{"formula": "amorphous InGaZnO4 (cooled at 270 K/ps)", "case": "Ga atom (neighbours O at 1.83, 1.84, 1.85 and 1.87 Å; nearest metal Zn at 3.01 Å; 2.47 Å from the defect) at interstitial H (charge +1; as a hydroxyl; nearest metals Ga at 2.5 Å, In at 2.7 Å, Zn at 3.0 Å, In at 3.2 Å and Ga at 3.6 Å)", "xc": "HSE06 ΔSCF on r2SCAN geometries", "remark": "not checked against measurements; a learned potential made the glass; without the cell's charged background, about 0.2 eV higher per unit of positive charge", "ΔEB(Ga 2p) with respect to the pristine-film Ga average [eV]": 0.28}